Computed values

Compound	Symmetry	System	Method	Result
CoRhZrTe6	P-31m	-	r2SCAN+rVV10	density 7.36 g/cm³; energy above competing phases 32 meV/atom; cohesive energy 4.08 eV/atom; states at Fermi level 0.48 per eV per atom
Mn2Fe2Co	R-3m	-	DFT (r2SCAN)	bulk modulus 135 GPa
CoFe<sub>3</sub>In<sub>3</sub>SnO<sub>12</sub>	R3	-	r2SCAN+U	net magnetic moment 0.10 μB per atom
Co<sub>5</sub>SiB<sub>2</sub>	I4/mcm	(110) facet	DFT (r2SCAN)	surface energy 2.48 J/m²
barium indium antimonide (BaIn<sub>2</sub>Sb<sub>2</sub>)	R-3m	-	r2SCAN+rVV10	formation energy -0.66 eV per atom
Y3Fe4Ge2Si4	Cmmm	-	DFT (r2SCAN)	formation energy -0.56 eV per atom
tungsten nickel carbide (W<sub>2</sub>NiC<sub>2</sub>)	Fmm2	-	DFT (r2SCAN)	density 14.26 g/cm³; energy above competing phases 78 meV/atom; cohesive energy 7.23 eV/atom; states at Fermi level 0.34 per eV per atom
GaMoSbSe<sub>5</sub>	R3m	-	r2SCAN+rVV10	volume 22.4 Å³ per atom